Computed values

[r²SCAN] Ag3HgVO4 [R3m, #160]: G-modulus = 18 GPa, Young's modulus = 51 GPa
[r2SCAN+U] NaMoO2 [P6_3/mmc, #194]: G-modulus = 56 GPa, Young's modulus = 143 GPa
[r²SCAN] SrGe3Si4 [R-3m, #166]: G-modulus = 55 GPa, Young's modulus = 132 GPa
[r2SCAN+U] CaCrTi(PO4)3 [R3c]: G-modulus = 66 GPa, Young's modulus = 172 GPa
[r2SCAN+rVV10] In7AlAs8 [F-43m, #216]: G-modulus = 30 GPa, Young's modulus = 78 GPa
[r²SCAN] Li5Sr2Mg2O2F9 [P2_1/m, #11]: G-modulus = 47 GPa, Young's modulus = 119 GPa
[r2SCAN+rVV10] Na2PO3 [C2/m]: G-modulus = 28 GPa, Young's modulus = 70 GPa
[r²SCAN] BePtS2 [P-4m2, #115]: G-modulus = 45 GPa, Young's modulus = 120 GPa
[r²SCAN] CaBiO3 [R3, #146]: G-modulus = 48 GPa, Young's modulus = 127 GPa
[r2SCAN+rVV10] CaY3Te3I2 [R3m, #160]: G-modulus = 16 GPa, Young's modulus = 40 GPa
[r²SCAN] LuCoH3 [Cmcm, #63]: G-modulus = 79 GPa, Young's modulus = 193 GPa
[r²SCAN] Tl4CdZn5Te8 [C2]: G-modulus = 17 GPa, Young's modulus = 43 GPa
[r²SCAN] Li2MgB4H [R-3m, #166]: G-modulus = 68 GPa, Young's modulus = 164 GPa
[r²SCAN] Zn4SeS3 [Amm2, #38]: G-modulus = 21 GPa, Young's modulus = 56 GPa
[r²SCAN] IrOs2Te6 [Pbca, #61]: G-modulus = 89 GPa, Young's modulus = 218 GPa
[r²SCAN] rocksalt ZnO: G-modulus = 75 GPa, Young's modulus = 198 GPa [experiment: ZnO (P63mc): Young's modulus = 122 GPa (single crystal); ZnO (wurtzite, P63mc): shear modulus = 46 GPa (single crystal, average computed from measured stiffnesses)]